Calculated properties

Crystal; Functional; Remark; Result
amorphous In₂O₃-ZnO-WO₃ (29.9 mol% In₂O₃ and 24.7 mol% WO₃, balance ZnO); r²SCAN with HSE06's shift; a learned potential made the glass; "computed Tauc optical gap 3.15 eV; n at 633 nm 2.090"
amorphous Al66Si34 oxynitride with 16% N; r²SCAN with HSE06's shift; a learned potential made the glass; "computed Tauc optical gap 5.46 eV; n at 633 nm 1.694"
amorphous Al₂O₃-Nb₂O₅-HfO₂-Sc₂O₃ (32 mol% Al₂O₃, 22.4 mol% Nb₂O₅ and 5.6 mol% Sc₂O₃, balance HfO₂); r²SCAN with HSE06's shift; a learned potential made the glass; "computed Tauc optical gap 4.57 eV; n at 633 nm 1.969"
amorphous Al54La46 oxynitride with 5% N; r²SCAN with HSE06's shift; a learned potential made the glass; "computed Tauc optical gap 4.78 eV; n at 633 nm 1.894"
amorphous As₃₄Sb₃₃Te₃₃; r²SCAN with HSE06's shift; "a learned potential made the glass; this method failed a lab check: Tauc gap, between like materials"; computed Tauc optical gap 0.515 eV
amorphous Hf₀.₆₄Si₀.₁Zr₀.₀₉Te₀.₁₇O₂; r²SCAN with HSE06's shift; a learned potential made the glass; "computed Tauc optical gap 4.43 eV; n at 633 nm 2.045"
amorphous Ge₇P₁₂Sb₂₆Se₅₅; r²SCAN with HSE06's shift; "a learned potential made the glass; this method failed a lab check: Tauc gap, between like materials"; computed Tauc optical gap 1.35 eV
amorphous Si67B16Mg12Ge5 oxide; r²SCAN with HSE06's shift; a learned potential made the glass; "computed Tauc optical gap 6.13 eV; n at 633 nm 1.501"
amorphous Al55Ti30Y15 oxide; r²SCAN with HSE06's shift; a learned potential made the glass; "computed Tauc optical gap 4.46 eV; n at 633 nm 1.957"
amorphous Se₂₉Si₄₈Te₂₃; r²SCAN with HSE06's shift; "a learned potential made the glass; this method failed a lab check: Tauc gap, between like materials"; computed Tauc optical gap 1.66 eV
amorphous Si₀.₇₂B₀.₂Al₀.₀₈OxNy (N/(N+O) = 0.46); r²SCAN with HSE06's shift; a learned potential made the glass; "computed Tauc optical gap 4.93 eV; n at 633 nm 1.729"
amorphous Ta₂O₅-TiO₂-Ga₂O₃ (35 mol% Ta₂O₅ and 7.9 mol% Ga₂O₃, balance TiO₂); r²SCAN with HSE06's shift; a learned potential made the glass; "computed Tauc optical gap 4.28 eV; n at 633 nm 2.210"
amorphous Ge47S33Te20; r²SCAN with HSE06's shift; "a learned potential made the glass; this method failed a lab check: Tauc gap, between like materials"; computed Tauc optical gap 0.815 eV
amorphous Hf₀.₇₇Mg₀.₂₃OxNy (N/(N+O) = 0.05); r²SCAN with HSE06's shift; a learned potential made the glass; "computed Tauc optical gap 4.80 eV; n at 633 nm 2.055"
amorphous Al₂O₃-MgO (34.2 mol% Al₂O₃, balance MgO); r²SCAN with HSE06's shift; a learned potential made the glass; "computed Tauc optical gap 4.67 eV; n at 633 nm 1.668"
amorphous Al₂O₃/B₂O₃-doped SiO₂ (13.7 mol% Al₂O₃ and 5.4 mol% B₂O₃); r²SCAN with HSE06's shift; a learned potential made the glass; "computed Tauc optical gap 6.99 eV; n at 633 nm 1.500"
amorphous HfO₂-Al₂O₃-ZrO₂ (30.4 mol% ZrO₂ and 17 mol% Al₂O₃, balance HfO₂); r²SCAN with HSE06's shift; a learned potential made the glass; "computed Tauc optical gap 5.41 eV; n at 633 nm 2.027"
amorphous Zr73Ti17Hf10 oxide; r²SCAN with HSE06's shift; a learned potential made the glass; "computed Tauc optical gap 4.42 eV; n at 633 nm 2.248"
amorphous SiO₂-Bi₂O₃-La₂O₃ (27.3 mol% Bi₂O₃ and 16.5 mol% La₂O₃, balance SiO₂); r²SCAN with HSE06's shift; a learned potential made the glass; "computed Tauc optical gap 3.96 eV; n at 633 nm 1.997"
amorphous Ge₄₀S₈Se₅₂; r²SCAN with HSE06's shift; "a learned potential made the glass; this method failed a lab check: Tauc gap, between like materials"; computed Tauc optical gap 1.36 eV
amorphous In₂O₃-SnO₂-ZnO-Al₂O₃ (28.3 mol% SnO₂, 14.2 mol% ZnO and 4.7 mol% Al₂O₃, balance In₂O₃); r²SCAN with HSE06's shift; a learned potential made the glass; "computed Tauc optical gap 2.05 eV; n at 633 nm 2.116"
amorphous HfO₂-Al₂O₃-ZrO₂ (23.1 mol% ZrO₂ and 15.6 mol% Al₂O₃, balance HfO₂); r²SCAN with HSE06's shift; a learned potential made the glass; "computed Tauc optical gap 5.39 eV; n at 633 nm 2.030"
amorphous Ti59Ba41 oxide; r²SCAN with HSE06's shift; a learned potential made the glass; "computed Tauc optical gap 4.60 eV; n at 633 nm 2.021"
amorphous As33Se53S14; r²SCAN with HSE06's shift; "a learned potential made the glass; this method failed a lab check: Tauc gap, between like materials"; computed Tauc optical gap 1.62 eV
amorphous Ge₁₈Sb₁₉Se₄₅Te₁₈; r²SCAN with HSE06's shift; "a learned potential made the glass; this method failed a lab check: Tauc gap, between like materials"; computed Tauc optical gap 1.26 eV
amorphous Hf₀.₄₃Si₀.₄La₀.₁₇OxNy (N/(N+O) = 0.18); r²SCAN with HSE06's shift; a learned potential made the glass; "computed Tauc optical gap 4.76 eV; n at 633 nm 1.973"
amorphous Ta52Si32Hf16 oxide; r²SCAN with HSE06's shift; a learned potential made the glass; "computed Tauc optical gap 4.97 eV; n at 633 nm 1.870"
amorphous S₂₁Se₇₁Sn₈; r²SCAN with HSE06's shift; "a learned potential made the glass; this method failed a lab check: Tauc gap, between like materials"; computed Tauc optical gap 1.44 eV
amorphous Hf₀.₅Lu₀.₃₉Si₀.₁₁OxNy (N/(N+O) = 0.13); r²SCAN with HSE06's shift; a learned potential made the glass; "computed Tauc optical gap 4.23 eV; n at 633 nm 2.096"
amorphous Ge25Sb14Ga6Se55; r²SCAN with HSE06's shift; "a learned potential made the glass; this method failed a lab check: Tauc gap, between like materials"; computed Tauc optical gap 1.10 eV
amorphous Si₀.₇₉Al₀.₂₁O₁.₈₉₅; r²SCAN with HSE06's shift; a learned potential made the glass; "computed Tauc optical gap 6.87 eV; n at 633 nm 1.492"
amorphous Sn54Hf26Si12W8 oxide; r²SCAN with HSE06's shift; a learned potential made the glass; "computed Tauc optical gap 3.62 eV; n at 633 nm 1.989"